Q: What does DFT (r2SCAN) give for a neutral Va_Ca center in CaSn3Te4 [I4132]?
A: The M_tot(with vacancy) − M_tot(pristine) is 0.00 μ_B.

Q: What does DFT (r2SCAN) give for Co3Ni2BeGe3 [P63/mcm] (remark: the magnetic order is undecided)?
A: The largest atomic magnetic moment is 0.80 μ_B, the spontaneous magnetization is 0.27 T, the Fermi-level spin polarization magnitude is 24 % and the ferromagnetic stabilization energy relative to the lowest competing magnetic order is 1 meV per magnetic atom.

Task: estimate the r2SCAN+rVV10 result for NaAlGeSe4 [I222].
Answer: ΔEf -0.83 eV/atom

Task: estimate the r2SCAN+rVV10 result for Laves phase CsBi2 [Fd-3m].
Answer: ρ 8.05 g cm⁻³, energy relative to competing phases -42 meV atom⁻¹, cohesion energy 2.36 eV/atom and density of states at the Fermi energy 0.43 per eV per atom

Q: What does DFT (r2SCAN) give for a He_i center in Cl3Eu6F11 [Pm]?
A: The He binding energy (one added atom) is -0.08 eV, the relaxation volume Ω_rel of an interstitial helium atom is 1.6 Å3 and the change in the cell's net magnetic moment due to a single helium interstitial is 0.00 μ_B.

Task: estimate the DFT (r2SCAN) result for O3RuSr [C2/c].
Answer: area-weighted mean surface energy from the Wulff construction 1.19 J m-2, relative area of the most exposed facet family in the Wulff construction 18 %, particle flatness (Wulff model) 1, elongation ratio of the Wulff shape 1.16, ECS sphericity 0.96 and 5 nm particle formation energy -1.921 eV/atom

Task: estimate the r2SCAN+rVV10 result for Ca8O9 [Immm].
Answer: ΔEf -3.02 eV/atom

Task: estimate the DFT (r2SCAN) result for Al2GaLiN4Sr [P-1].
Answer: net magnetic moment μ 0.00 μ_B/atom

Task: estimate the DFT (r2SCAN) result for a neutral Va_Zn center in BeS2Zn [Pmc21].
Answer: M_tot(with vacancy) − M_tot(pristine) 1.75 μ_B

Q: What does DFT (r2SCAN) give for the (211) surface of B4Y [P4/mbm]?
A: The electron work function is 4.28 eV.
When B4Y (phase not stated) is measured, the work function is 3.2 eV (1530 to 1890 K, Richardson value, powder cathode on Ta after conditioning, thermionic emission).

Q: What does hybrid DFT (HSE06) give for orthorhombic LaO3Rh?
A: The ΔEf is -2.31 eV/atom.

Q: What does DFT (r2SCAN) give for Al2Ge2Tm [P63/mmc]?
A: The ρ is 6.06 g cm⁻³, the energy relative to competing phases is 45 meV atom⁻¹ and the density of states at the Fermi energy is 0.28 per eV per atom.